Calculated properties

1. wurtzite BeSe: r²SCAN with HSE06 band edges p type limit above valence band -0.89 eV, n type limit below conduction band 1.14 eV
2. PdBaS2 [#63]: r²SCAN+rVV10 with HSE06 band edges (remark: only lower bounds) p type limit above valence band -0.35 eV, n type limit below conduction band -0.44 eV
3. Cu2B2SeS3 [#5]: r²SCAN with HSE06 band edges p type limit above valence band -0.68 eV, n type limit below conduction band 1.70 eV
4. ScLi2IO6 [#146]: r²SCAN with HSE06 band edges (remark: only lower bounds) p type limit above valence band 1.77 eV, n type limit below conduction band 1.58 eV
5. NbTaLi2O6 [#146]: r²SCAN with HSE06 band edges (remark: only lower bounds) p type limit above valence band 2.16 eV, n type limit below conduction band 0.55 eV
6. Al2C3N6 [#167]: r²SCAN with HSE06 band edges p type limit above valence band 1.07 eV, n type limit below conduction band 0.42 eV
7. Ca3Si8P14 [#14]: r²SCAN with HSE06 band edges p type limit above valence band 0.23 eV, n type limit below conduction band 0.04 eV
8. AlIn2N3 [#36]: r²SCAN with HSE06 band edges p type limit above valence band 0.25 eV, n type limit below conduction band -1.83 eV